BiTeS (space group C2/m), ε_biax = +1% in the (001) plane by GGA-PBEsol -> unit-cell edge length a 14.98 Å, b lattice parameter 4.309 Å, lattice parameter c 5.650 Å, density 6.743 g/cm^3, mean nearest-neighbour distance 2.735 Å, shortest S–X distance (X in the first shell) 2.655 Å